Q: What does r²SCAN give for Mo<sub>2</sub>Pd<sub>5</sub>Pt<sub>5</sub> (space group C2/m)?
A: The interband ε2 (3 eV) is 20 and the interband ε2 (5 eV) is 5.7.

Task: estimate the r2SCAN+rVV10 result for RaGdCuSe₃ (space group Cmcm, No. 63).
Answer: energy above hull 0.0 meV/atom, cohesive energy 4.83 eV/atom, density 7.09 g/cm³ and formation energy with spin-orbit coupling -1.798 eV/atom

Q: What does HSE give for Sc<sub>3</sub>GaS<sub>6</sub> (space group Cmc2<sub>1</sub>)?
A: The calculated least direct gap is 2.55 eV and the calculated band gap with spin-orbit coupling is 2.55 eV.

Task: estimate the r2SCAN+rVV10 result for CsRbMoSe<sub>4</sub> (space group P2<sub>1</sub>/m).
Answer: hole mass (along b) 0.59 m_e, hole mass (at 4° from a) 1.1 m_e and hole mass (at 4° from the normal to the ab plane) 20 m_e

Q: What does r²SCAN give for Y<sub>2</sub>Ir<sub>2</sub>Ag (space group Immm)?
A: The wavelength (dip in reflectance) is 450 nm and the reflectance (dip in reflectance) is 43 %.

Task: estimate the r²SCAN result for Zr<sub>4</sub>FeRh (space group I422).
Answer: site moments (Zr) -0.06 μB, site moments (Fe) 2.53 μB and site moments (Rh) 0.13 μB

Task: estimate the r²SCAN result for Y<sub>3</sub>Pd<sub>2</sub>Au (space group P2<sub>1</sub>/m).
Answer: interband ε2 (0.5 eV) 73, interband ε2 (0.75 eV) 53, interband ε2 (1 eV) 35, interband ε2 (1.25 eV) 26, interband ε2 (1.5 eV) 17 and interband ε2 (2 eV) 13

Q: What does r²SCAN give for IrZn (space group P-6m2)?
A: The interband ε2 (3 eV) is 12 and the interband ε2 (5 eV) is 5.7.

Q: What does r²SCAN give for KNaAmTaO<sub>5</sub> (space group P4/nmm)?
A: The mean Bader charge (K) is 0.85 e, the mean Bader charge (Na) is 0.87 e, the mean Bader charge (Am) is 2.11 e, the mean Bader charge (Ta) is 2.82 e and the mean Bader charge (O) is -1.33 e.

Task: estimate the r2SCAN+rVV10 result for Lu2S2BrCl (space group Pmm2).
Answer: hole mass (along b) 0.47 m_e, hole mass (along a) 0.64 m_e and hole mass (along c) 26 m_e

Task: estimate the r2SCAN+rVV10 result for RbTlTcBr<sub>6</sub> (space group C2/c).
Answer: electrons per atom (filled shells, Rb 4p) 6.0, band centre from the valence band top (filled shells, Rb 4p) -9.80 eV, electrons per atom (filled shells, Tl 6s) 2.0, band centre from the valence band top (filled shells, Tl 6s) -3.45 eV, electrons per atom (filled shells, Tl 6p) 0.8 and electrons per atom (filled shells, Tc 4d) 5.3

Q: What does r2SCAN+U+rVV10 give for TiH<sub>2</sub>Cl<sub>3</sub> (space group P6<sub>3</sub>/mmc)?
A: The net magnetic moment is 0.00 μB/atom.

Task: estimate the r2SCAN shifted to the HSE06 gap result for Ra2Al2O5 (space group Ima2).
Answer: onset of direct absorption at 1 per μm 4.07 eV, calculated onset above band gap 0.13 eV, onset of direct absorption at 10 per μm 5.19 eV, direct absorption at 589 nm 0.00 per μm and efficiency of an ideal solar cell 0.5 μm thick by direct absorption 0.0 %

Task: estimate the r²SCAN result for Fr<sub>3</sub>YF<sub>7</sub> (space group Cm).
Answer: electron density of states mass 2.9 m_e, effective density of conduction states at 300 K 1.2e+20 per cm³, hole mass 4.3 m_e, hole density of states mass 7.2 m_e, effective density of valence states at 300 K 4.8e+20 per cm³ and distance to the next valence band of its spin 0.08 eV

Task: estimate the r²SCAN result for Y<sub>3</sub>RhPtIn<sub>3</sub>Ge (space group P-6).
Answer: shear modulus 49.2 GPa, Young's modulus 127 GPa, Poisson ratio 0.29, density 8.31 g/cm³, hydrostatic bulk modulus 99.1 GPa and universal anisotropy index 0.48

Q: What does HSE give for La<sub>2</sub>ZrPt<sub>3</sub>Si<sub>4</sub> (space group P-4m2)?
A: The calculated band gap is 0.00 eV.

Q: What does r²SCAN give for ScFeRh4Ga2 (space group P4/mmm) (remark: metallic, and in good metals electrons carry most of the heat)?
A: The bulk over shear modulus is 2.19, the longitudinal sound speed is 5.76 km/s, the transverse sound speed is 3.07 km/s, the mean sound speed is 3.43 km/s, the Debye temperature is 423 K and the minimum lattice thermal conductivity is 1.1 W/(m K).

Q: What does r²SCAN give for MgTa<sub>3</sub>S<sub>6</sub> (space group P6<sub>3</sub>22)?
A: The width of hyperbolic range is 0.21 eV and the mean interband ε2 from 800 to 2500 nm is 0.06.

Task: estimate the r²SCAN result for YNiRhGa<sub>2</sub> (space group P4/nmm).
Answer: unscreened plasma energy of free electrons 4.41 eV, least unscreened plasma energy over polarisations 3.51 eV, lowest plasmon 14.00 eV, plasmonic quality −ε1/ε2 at 633 nm 0.38, sunlight absorbed by an opaque piece 38 % and daylight through a 10 nm film 27 %

Task: estimate the r2SCAN+U result for PbMgNiO<sub>4</sub> (space group Imma).
Answer: volume 12.2 Å³/atom

Task: estimate the r2SCAN+rVV10 result for CsTeSe3 (space group P21/c).
Answer: shear modulus 9.0 GPa, Young's modulus 23.1 GPa, Poisson ratio 0.29, density 4.92 g/cm³, hydrostatic bulk modulus 18.2 GPa and universal anisotropy index 1.6

Task: estimate the r²SCAN result for CaZnSnF6 (space group P312).
Answer: calculated least direct gap 4.26 eV and calculated band gap with spin-orbit coupling 3.91 eV

Q: What does r2SCAN+rVV10 give for Pb<sub>2</sub>CuO<sub>2</sub>BrCl (space group Cm)?
A: The calculated least direct gap is 0.99 eV and the calculated band gap with spin-orbit coupling is 0.66 eV.

Q: What does r2SCAN+rVV10 shifted to the HSE06 gap give for C<sub>20</sub>H<sub>16</sub>CoN<sub>6</sub>O<sub>10</sub> (space group P-1)?
A: The onset of direct absorption at 1 per μm is 4.09 eV, the calculated onset above band gap is 0.20 eV, the onset of direct absorption at 10 per μm is 5.32 eV, the direct absorption at 589 nm is 0.00 per μm and the efficiency of an ideal solar cell 0.5 μm thick by direct absorption is 0.0 %.